We ran PET-OMat-S (machine-learned potential) on rhombohedral CdHg3S3Te (space group R3m, rhombohedral) and found that its elastic stiffness constant C44 is 12.68 GPa, its Poisson's ratio (Hill) is 0.349, its longitudinal wave velocity of the polycrystalline aggregate is 3.086 km/s, its aggregate shear-wave velocity VS is 1.487 km/s and its ΘD (elastic) is 161.7 K.
When cubic ScNi4Zn (space group F-43m, cubic) is calculated with HISS, the calculated VBM–CBM gap is 0.00 eV.